{"compound": "Hf3Se4Te2", "space_group": "C2/m", "system": "neutral Se interstitial, 27-atom cell", "method": "HSE06+D3(BJ)", "calculated widest DOS gap near the Fermi level EF [eV]": 0.724, "calculated energy gap between occupied and unoccupied states [eV]": 0.724}
{"compound": "magnesium aluminate spinel", "system": "Lu atom occupying a Mg lattice site (Lu_Mg), on 1 of 8 sublattice sites", "method": "r2SCAN", "remark": "doubtful", "energy of substitution [eV]": 2.9}
{"compound": "BiCdBaF", "system": "film, in (100) orientation,, roughly 9 angstroms thick, using the ordered phase's crystallographic axes, outermost bismuth atoms replaced by antimony", "method": "r2SCAN", "calculated band gap Eg [eV]": 0.9}
{"compound": "geikielite (magnesium titanate)", "method": "HSE03", "calculated widest DOS gap near the Fermi level EF [eV]": 5.099, "calculated energy gap between occupied and unoccupied states [eV]": 5.099, "expt.": "band gap 3.7 eV (298 K)"}
{"compound": "Cu₃MnSr₂As₄", "space_group": "P-4m2", "system": "Au atom occupying a Cu lattice site (Au_Cu) (5-fold site), 6.67% Au-doped", "method": "PBEsol", "remark": "not the ground state; doubtful", "electronic density of states near the Fermi level (within about 0.4 eV) [states/eV per atom]": 0.388}
{"compound": "SnRh₂Y(100) surface", "space_group": "I4/mmm", "system": "4.5 Å thick film", "method": "LDA", "electronic density of states near the Fermi level (within about 0.2 eV) [states/eV per atom]": 0.503}
{"compound": "TiSc₃N₄", "space_group": "Cmmm", "system": "neutral vacancy on the Ti sublattice (V_Ti), 32-atom supercell", "method": "HSE06", "electronic density of states near the Fermi level (within about 0.4 eV) [states/eV per atom]": 0.001}
{"compound": "In₃AuCa₃Si₂", "space_group": "P-62m", "method": "PBEsol", "cell volume per atom [Å3/atom]": 22}
{"compound": "Cu₃Au₂(110) surface", "space_group": "Immm", "system": "8.6 Å thick film", "method": "r2SCAN", "electronic density of states near the Fermi level (within about 0.2 eV) [states/eV per atom]": 0.318}
{"compound": "ZnPtBa", "space_group": "P6₃/mmc", "system": "Sr atom occupying a Ba lattice site (Sr_Ba), on 1 of 8 sublattice sites", "method": "vdW-DF3-opt1", "remark": "doubtful", "electronic density of states near the Fermi level (within about 0.4 eV) [states/eV per atom]": 0.394}
{"compound": "InPd₂Ti₂", "space_group": "P4/mbm", "method": "SOGGA", "electronic density of states near the Fermi level (within about 0.2 eV) [states/eV per atom]": 0.831}
{"compound": "PtSiS(100) surface", "space_group": "Pca2₁", "system": "8.6 Å thick film", "method": "HSE06", "remark": "doubtful", "calculated band gap Eg [eV]": 0.6}
{"compound": "Al₆In₂AsSb₇", "space_group": "P3m1", "system": "Ge atom occupying an In lattice site (Ge_In) (next to 3 As and 1 Sb), on 1 of 6 sublattice sites", "method": "r²SCAN+rVV10", "energy of substitution [eV]": 1.5}
{"compound": "Ga₆P₄AsSb", "space_group": "Pm", "system": "S atom occupying an As lattice site (S_As), on 1 of 4 sublattice sites", "method": "r2SCAN", "a [angstrom]": 6.844, "unit cell dimension b [angstrom]": 3.970, "length of lattice vector c [angstrom]": 9.718, "⟨d⟩ from the doped site to its 4 NNs [angstrom]": 2.454, "ΔV_atom/V_atom [%]": 0.105}
{"compound": "Bi₂Pt₂HfMg", "space_group": "Fdd2", "system": "neutral Hf interstitial (Hfᵢ), 24-atom supercell", "method": "PBEsol", "electronic density of states near the Fermi level (within about 0.4 eV) [states/eV per atom]": 0.406}
{"compound": "CdPd₃", "space_group": "P6₃/mmc", "method": "r²SCAN-L", "E_form [eV/atom]": -0.3}